First-principles data

Y2S (P63mc) was studied in SevenNet-l3i5 (machine-learned potential), where its volume equals 25.3 Å³ per atom. antiperovskite Sr₃SnO was studied in r2SCAN50+SOC, where its volume equals 26.8 Å³ per atom. Within r2SCAN-L, CaAs2O6 (P-31m) is found to have a volume of 11.6 Å³ per atom. NbRu₃ (P6₃/mmc) was studied in DFT (r2SCAN), where its volume equals 14.5 Å³ per atom. MgY₂ScN (P4/mmm) was studied in PET-OMAD-S (machine-learned potential), where its volume equals 20.7 Å³ per atom. Within DFT (r2SCAN), LaAgInGa2 (C2) is found to have a volume of 22.2 Å³ per atom. Within DFT-LDA, Au2HgSiS2Se2 (Fmm2) is found to have a volume of 22.6 Å³ per atom. ScPd₄ZnGa₂ (P4/mmm) was studied in r2SCAN+D3(BJ)-ATM, where its volume equals 14.9 Å³ per atom. CsNaMg2As2 (P4mm) was studied in PET-MAD-S 1.6 (machine-learned potential), where its volume equals 28.8 Å³ per atom. Within DFT-LDA, TiIrZn₂ (F4̄3m) is found to have a volume of 13.6 Å³ per atom. CsKRbIrH6 (F-43m) was studied in PET-OMat-S+D3(BJ) (machine-learned potential), where its volume equals 16.3 Å³ per atom. Ga₅PN₃Sb (R3m) was studied in DFT (r2SCAN), where its volume equals 16.4 Å³ per atom.